Calculated properties

r²SCAN+rVV10 run on C6H5NH2 adsorbed on bare Al(111), coverage 0.91 per nm², intact finished: adsorbate-induced work-function shift, Δφ = -0.87 eV
a collision-limit estimate on CCSD(T)//PBE0-D3(BJ) run on gas-phase reaction Bi(NCO)3 → Bi(NCO)2 + NCO (remark: not checked against measurements) finished: log10 of the upper limit to the high-pressure-limit rate constant (s⁻¹) at 200 °C = -13.6, log10 of the upper limit to the high-pressure-limit rate constant (s⁻¹) at 300 °C = -7.9, log10 of the upper limit to the high-pressure-limit rate constant (s⁻¹) at 400 °C = -3.9
transition-state theory on r²SCAN+rVV10 run on amorphous SiO₂ with 4.1 × 10¹⁴ F atoms/cm², butanethiol adsorbed, 1.45 nm² cell, gas at 10 Pa (remark: not checked against measurements; one patch of a glass that a learned potential made; the slab has a lower form) finished: log10 of the equilibrium site occupancy (fraction of sites) by the intact molecule at 250 °C, neglecting reactions = -7.5
PBEsol (partly with r²SCAN force constants) + T-matrix and Boltzmann transport run on 4H-silicon carbide in #186, Co-on-C substitution (Co_C), 4H polytype, quasi-cubic (k) C site, charge -1, Co relaxed off the site, like an interstitial beside a vacancy, no free-carrier scattering, 1e20 defects/cm³, averaged over directions (remark: the same calculation in r2SCAN missed its lab check on dopants that give free carriers; the defect's scattering is probably a little low; from a small supercell, whose images affect the defect strongly) finished: lattice thermal conductivity κ_L at 200 K = 208 W/mK, lattice thermal conductivity κ_L at 400 K = 99.5 W/mK, lattice thermal conductivity κ_L at 600 K = 70.9 W/mK
ωB97X-D3(BJ) run on gaseous SiCl2(NMe3), name: dichloro(trimethylamine)silicon finished: zero-point energy correction = 3.489 eV
detailed balance with unit sticking on optB88-vdW//rev-vdW-DF2 run on SiF(CH₃)₃ on Ir(111) (remark: the same calculation in rev-vdW-DF2 missed its lab check on binding energies) finished: base-10 logarithm of the desorption rate constant in s⁻¹ at 200 °C = 9.9, base-10 logarithm of the desorption rate constant in s⁻¹ at 300 °C = 10.7, base-10 logarithm of the desorption rate constant in s⁻¹ at 400 °C = 11.3
r²SCAN+rVV10 run on Si on B's site beside a vacancy of N in free-standing monolayer h-BN (remark: such values missed their lab check) finished: (+/2+) level relative to the valence band maximum = -1.59 eV, vacuum-referenced (+2/+1) charge transition level = -7.63 eV, (0/+) level relative to the valence band maximum = 0.62 eV, vacuum-referenced (+1/0) charge transition level = -5.42 eV, (-/0) level relative to the valence band maximum = 4.25 eV, vacuum-referenced (0/-1) charge transition level = -1.79 eV
HSE06-D3//r²SCAN+rVV10 run on GeH₄ on the bare MgO(100) surface, coverage 0.71 per nm², intact (remark: not checked against measurements) finished: binding energy to the surface (negative if bound) = -0.45 eV
LDA on r²SCAN geometries run on IrAl in Pm-3m, slip by [001] on (110) (remark: not checked against measurements) finished: γ_us (normal relaxation only) = 1866 mJ/m²
HSE run on carbon in #227, substitutional Cu atom (Cu_C), charge +1, spin 1, about C3v symmetry, nucleus: C with 4 C at 1.53 to 1.55 Å, 3.86 Å from the atom with the most spin, mean of 3 alike finished: ¹³C hyperfine tensor eigenvalue with the smallest absolute value = 8.19 MHz, ¹³C hyperfine principal value A_2 (intermediate in magnitude) = 8.30 MHz, largest-magnitude principal value of the ¹³C hyperfine tensor = 14.3 MHz, core-polarization correction to the ¹³C Fermi-contact hyperfine coupling = -1.89 MHz
rev-vdW-DF2 run on the reaction Ru(cyclo[CH2CHCHCHCHCH])(PhEt)* → Ru(PhEt)* + cyclo[CH2CHCHCHCHCH]* on Ru(10-15), PhEt: ethylbenzene (remark: this method missed its lab check; the barrier may be far too high, as the path may not begin at the reactant's lowest pose; no saddle, as the path falls straight to the products) finished: activation energy along the proposed path, from the adsorbed reactant = 0.52 eV
B2GP-PLYP-D3(BJ)//ωB97X-D3(BJ) run on gaseous SiPhF3, name: trifluoro(phenyl)silane (remark: not checked against measurements; the ion is at best metastable) finished: anion VDE = 0.14 eV